interstitial H near the GeO2/Ge(001) interface, 7.7 Å into Ge, measured from interface 2, 2 Ge bonds (q = +1), 1 Ge bonds (q = -1) by TASK (remark: one site in one model; its depth differs with its charge; the same calculation in HSE06 missed its lab check) → energy of the +1/-1 charge transition level above the valence-band maximum of germanium 0.29 eV